1. Bi2Si2O7 (C2/m, No. 12), ε_biax = +1% in the (001) plane: hybrid DFT (HSE06) mean electron mass 0.76 electron masses